Au4Ga3Bi3 in P3m1, +0.5% biaxial strain in the (0001) plane by HSE => average volume per atom 23.6 Å³ per atom
ordered Mg0.25Zn0.75Po in P-43m by r²SCAN => c44 22.16 GPa, Hill-averaged Poisson ratio 0.313, isotropic aggregate V_P 3.038 km s⁻¹, polycrystalline transverse sound velocity 1.584 km s⁻¹, Debye temperature from elastic constants 164.5 K
Cd3Y2O6 in R3m by r²SCAN => ρ 5.748 g/cm3, ⟨d_NN⟩ 2.200 angstrom, cell length a 3.666 angstrom, c-axis lattice parameter 45.51 angstrom, avg. NN distance at the Cd site (4 neighbors) 2.218 angstrom
CdHfF6 in P4/mmm, -0.75% biaxial strain in the (001) plane by r²SCAN => average volume per atom 19.2 Å³ per atom
Sn3GaN in Cmcm by MACE-MPA-0 (machine-learned potential) (remark: doubtful: it relaxed to a cell whose proportions differ from the given one's by over 8%) => ΔH_f 0.32 eV/atom
CuSiP2 in I-42d, -2.4% uniaxial strain along [100] by HSE => electronic DOS in a window of about ±0.2 eV centered on the Fermi energy 0.421 states/eV per atom
Cu2InBS4 in I-4 by r²SCAN+D3(BJ) => calculated minimum direct energy gap 1.584 eV
As10Te3 in R-3m by HSE06+D3(BJ) => electronic DOS in a window of about ±0.4 eV centered on the Fermi energy 0.121 states/eV per atom
TaPtGe in Pnma by HSE03+SOC => calculated bandgap energy 0.00 eV
Hg4SSe2Te in I-42m by r²SCAN => average volume per atom 30.1 Å³ per atom
Hf2NbMo3 in R-3m, -2% biaxial strain in the (0001) plane by r²SCAN => cell length a 5.244 angstrom, c-axis lattice parameter 13.59 angstrom, ρ 11.36 g/cm3, ⟨d_NN⟩ 2.793 angstrom, minimum first-shell coordination distance d_min of Nb 2.724 angstrom, longest Nb–neighbour distance in the first coordination sphere 2.724 angstrom
ordered Si0.125Ge0.875 in P-4m2 by r²SCAN => c33 131.6 GPa, c44 70.10 GPa, Hill-averaged Poisson ratio 0.196, empirical Vickers hardness estimate 8.718 GPa, isotropic aggregate V_P 5.544 km s⁻¹, polycrystalline transverse sound velocity 3.410 km s⁻¹
CoPt3Ni2Ti3 in Imm2 by r²SCAN => average volume per atom 14.7 Å³ per atom
epsilon-bismuth oxide, +2% uniaxial strain along [100] by DD-RSH-CAM => calculated minimum direct energy gap 3.770 eV, 50th-percentile optical transition energy 7.665 eV [lab value: unstrained Bi2O3 (β, tetragonal, P-421c): band gap 2.58 eV]
Sr3Al2Ge2 in Immm, -0.75% biaxial strain in the (100) plane by r²SCAN => electronic DOS in a window of about ±0.2 eV centered on the Fermi energy 0.260 states/eV per atom, energy relative to the unstrained structure 1.171 meV atom⁻¹, avg. in-plane stress (+ = tension) -0.791 GPa
CoPd2PtTe6 in R-3 by MACE-MPA-0 (machine-learned potential) (remark: without LO-TO splitting) => highest phonon wavenumber at q = 0 (without LO–TO splitting) 181 cm⁻¹
InPSTe2 in Imm2 by r²SCAN (remark: doubtful) => electronic DOS in a window of about ±0.2 eV centered on the Fermi energy 0.291 states/eV per atom
TiHfZrTaSe8 in Cm by r²SCAN+rVV10 => electronic DOS in a window of about ±0.4 eV centered on the Fermi energy 0.342 states/eV per atom
ordered Al4.5In1.5N in P-3m1 by GGA-PBEsol => electronic DOS in a window of about ±0.4 eV centered on the Fermi energy 0.350 states/eV per atom
Zr2TiVS8 in P-3m1 by SevenNet-0+D3(BJ) (machine-learned potential) => c44 10.51 GPa, Hill-averaged Poisson ratio 0.263
Nb2Rh in Fmmm by TM => ΔH_f -0.23 eV/atom
MnRh5 in Cmmm by r²SCAN => ΔH_f -0.15 eV/atom
SrCaPt2Al6 in Amm2 by r²SCAN => cell length a 6.087 angstrom, lattice parameter b 6.084 angstrom, c-axis lattice parameter 10.91 angstrom, ρ 5.586 g/cm3, ⟨d_NN⟩ 2.641 angstrom
Zr2Pd2InAs in I-42d by r²SCAN => directionally averaged hole effective mass (harmonic mean) 0.645 m_0, arithmetic mean of the Voigt and Reuss shear moduli 53.06 GPa, modulus of elasticity (Hill average) 140.1 GPa, c11 186.4 GPa, c12 99.43 GPa
Ni3Au3Sn2 in Pm, +1.6% biaxial strain in the (001) plane, other dimensions held by GGA-PBEsol => electronic DOS in a window of about ±0.2 eV centered on the Fermi energy 0.547 states/eV per atom, energy relative to the unstrained structure 7.319 meV atom⁻¹, avg. in-plane stress (+ = tension) 4.641 GPa
Ca2ScBiO6 in Fm-3m by HSE06+BSE => binding energy of the lowest Q = 0 exciton 0.619 eV, refractive index at λ = 589 nm from the Bethe–Salpeter equation 2.109
Sn3S3Se2Te in P3m1, +0.8% biaxial strain in the (0001) plane by BEEF-vdW => calculated bandgap energy 0.00 eV
HfNb3Si2Ge2 in Pm, +3.6% shear strain between [001] and [010] by MACE-MPA-0 (machine-learned potential) => energy relative to the unstrained structure 8.539 meV atom⁻¹, shear stress component 4.616 GPa
CdCoF5 in Immm, spins ferromagnetic by BLYP+SOC => electronic DOS in a window of about ±0.4 eV centered on the Fermi energy 0.492 states/eV per atom, largest atomic spin magnetic moment 2.727 μB, largest single-atom μ_orb (magnitude) 0.121 μB
Zr3InN2 in P6_3/mmc by r²SCAN => ΔH_f -1.48 eV/atom
MgAu2Ga in Fm-3m, +2.4% biaxial strain in the (001) plane, other dimensions held by r²SCAN => ⟨d_NN⟩ 2.848 angstrom, minimum first-shell coordination distance d_min of Mg 2.848 angstrom, longest Mg–neighbour distance in the first coordination sphere 2.848 angstrom
cesium auride (CsAu) in Pm-3m, at 2 GPa by GGA-PBEsol (remark: without LO-TO splitting) => highest phonon wavenumber at q = 0 (without LO–TO splitting) 74 cm⁻¹